Calculated properties

At the r2SCAN+U shifted to the HSE06 gap level, Rb$_2$MnSbF$_6$ [I4/mmm, tetragonal] shows an ordinary index n$_o$ at 589 nm (E ⊥ c) of 1.69 and a refractive index n in the crystallographic c direction at λ = 589 nm of 1.87. At the r2SCAN level, CaRhZnSi2 [I-4m2] shows a ⟨V$_{Bader}$⟩(Ca) of 12.9 Å3, a ⟨V$_{Bader}$⟩(Rh) of 21.0 Å3, a ⟨V$_{Bader}$⟩(Zn) of 14.1 Å3 and a ⟨V$_{Bader}$⟩(Si) of 18.1 Å3. According to r2SCAN, Rb$_3$Sc$_2$CrS$_6$ [C2/m, monoclinic] has a Curie–Weiss θ of 7.8 K. According to r2SCAN+U, CaMn(PO$_4$)$_2$ [P$\bar{3}$, trigonal] has a formation energy from the elements of -2.55 eV/atom. According to r2SCAN, Rb$_2$Cr$_4$O$_{13}$ [P2$_1$/c, monoclinic] has a number of electrons in occupied 4p states per Rb atom of 6.0, a rubidium 4p band centre (filled states only, valence band top at zero) of -7.77 eV, a number of electrons in occupied 3d states per Cr atom of 3.9, a chromium 3d band centre (filled states only, valence band top at zero) of -3.70 eV, a number of electrons in occupied 2p states per O atom of 4.6 and an oxygen 2p band centre (filled states only, valence band top at zero) of -2.26 eV. According to r2SCAN+rVV10 shifted to the HSE06 gap, Cs$_2$CaMgAs$_2$ [Ibam, orthorhombic] has a static index of refraction (electronic only) of 2.47, an ε$_{inf}$ of 6.09, a n at 589 nm of 2.77, a birefringence Δn at long wavelengths of 0.036, an optical birefringence at 589 nm of 0.075 and an energy at which direct absorption first reaches 1 per micrometre of 2.46 eV. According to r2SCAN, TbGa$_2$ [P6/mmm, hexagonal] has a reflectance trough wavelength of 430 nm and a reflectivity at the dip of 43 %. At the r2SCAN level, CaLaRh$_2$As$_2$ [Imm2, orthorhombic] shows a minimum Rh–As interatomic distance of 2.40 Å, a minimum La–Rh interatomic distance of 3.16 Å and a minimum Ca–As interatomic distance of 3.19 Å. At the r2SCAN+rVV10 level, C2H6O2S [Cmcm] shows an electric field gradient V$_{zz}$ at S of -2.53 ×10²¹ V/m², an electric field gradient asymmetry η at the sulfur nucleus of 0.64, a magnitude of the S quadrupole coupling constant of 4.24 MHz and a S NQR frequency ν$_{NQR}$ (highest line) of 2.26 MHz. At the r2SCAN+rVV10 level, TlInSn$_2$Br$_6$ [R3, rhombohedral] shows an electric field gradient V$_{zz}$ at Tl of 2.46 ×10²¹ V/m², an electric field gradient asymmetry η at the thallium nucleus of 0.00, an electric field gradient V$_{zz}$ at In of -1.46 ×10²¹ V/m², an electric field gradient asymmetry η at the indium nucleus of 0.00, a magnitude of the In quadrupole coupling constant of 27.3 MHz and an In NQR frequency ν$_{NQR}$ (highest line) of 4.54 MHz. At the r2SCAN level, umbite (K$_2$ZrSi$_3$O$_9$·H$_2$O) shows a volume of 13.7 Å3/atom. At the r2SCAN + spin-orbit coupling level, KScVCl$_6$ [P$\bar{3}$1c, trigonal] shows a magnetocrystalline anisotropy coefficient of 0.0028 MJ/m³, an anisotropy energy E$_{ani}$ of 0.0043 meV per magnetic atom and a spin part of the magnetisation of 0.14 T.